Calculated properties

SmCuSn [P63mc], (10-12) surface, ending in half a plane of Cu over Sn by r²SCAN → workfunction 4.0 eV
TTCP (Ca$_4$O(PO$_4$)$_2$), (001) surface plane, terminated by a half-occupied layer of Ca$_2$O$_6$ over O by r²SCAN → surface energy per unit area 0.7 J m⁻²
BaZr0.381Sn0.619O3 [Pm-3m], random alloy by r²SCAN → formation energy -2.9 eV per atom
monoclinic Fe$_3$Ga$_4$ (11$\bar{1}$) [C2/m, No. 12], terminated by a half-occupied layer of Fe over FeGa by r²SCAN → local moment on the iron atoms nearest the surface 2.73 Bohr magnetons
orthorhombic Cu$_2$CdGeTe$_2$Se$_2$ [Fmm2, No. 42], hydrogen at an interstitial site (H$_\text{i}$) by r2SCAN+rVV10 with HSE06 band edges → (1+/0) thermodynamic transition level above the valence band edge 0.59 eV, (1+/0) thermodynamic transition level below the conduction band edge 0.02 eV
C8H9CoNO6 [P-1], (100) surface, ending in H (out of CH) over O, H, H, O, H, HN, O, CoH, C (out of CH) and HO by r2SCAN+rVV10 → energy of the lowest unoccupied surface state below the CBM 0.13 eV, average surface stress (f$_{xx}$ + f$_{yy}$)/2 (positive in tension) 0.0 N/m
orthorhombic ZrO$_2$ [Pca2$_1$, No. 29], sodium-for-zirconium substitution (Na$_\text{Zr}$) by r2SCAN with HSE06 band edges (remark: further charges may be stable) → (0/1-) thermodynamic transition level above the valence band edge 1.06 eV, (0/1-) thermodynamic transition level below the conduction band edge 4.44 eV, (1-/3-) thermodynamic transition level above the valence band edge 1.40 eV, (1-/3-) thermodynamic transition level below the conduction band edge 4.10 eV
orthorhombic PrRe$_4$Si$_2$ (010) [Cmmm, No. 65], terminated by a half-occupied layer of Pr over Si by r²SCAN → average surface stress (f$_{xx}$ + f$_{yy}$)/2 (positive in tension) 0.3 N/m
L21 Ni$_2$MnGa (100), terminated by MnGa over 2 Ni by r²SCAN → workfunction 4.1 eV
beta-MgMoO$_4$, hydrogen at an interstitial site (H$_\text{i}$) by r2SCAN with HSE06 band edges → zero-phonon line (ZPL) for hole capture at q = 0 3.62 eV, reorganization energy for hole capture by the q = 0 defect 0.98 eV, mean phonon energy E$_{ph}$ for capture of a hole by the 0 charge state 83 meV, lower bound on the Huang–Rhys factor S for hole capture in charge state 0 11.9, classical barrier for nonradiative hole capture in charge state 0 1.78 eV, vertical emission energy for radiative hole capture by the 0 state 2.64 eV
orthorhombic Cu$_2$MnSiS$_4$ (010) [Pmn2$_1$, No. 31], terminated by 2 S over 2 Cu by r²SCAN → vertical relaxation of surface sulfur (negative towards the centre of the slab) 0.07 Å
trigonal CaMnTeO$_6$ (11$\bar{2}$1) [P312, No. 149], terminated by a half-occupied layer of O over a half-occupied layer of CaO$_2$, a half-occupied layer of O and MnTe by r2SCAN+U → occupied surface-state level above the bulk VBM 1.22 eV, energy of the lowest unoccupied surface state below the CBM 0.50 eV, average surface stress (f$_{xx}$ + f$_{yy}$)/2 (positive in tension) 0.7 N/m